DFT results

HSE06 hybrid DFT predicts that LuCu6Se8 (Fm-3m, cubic) has a volume of 26.4 Å³ per atom.